r²SCAN+rVV10 run on CuFeSe₂ (P1) finished: total magnetic moment per atom = 0.0 Bohr magnetons per atom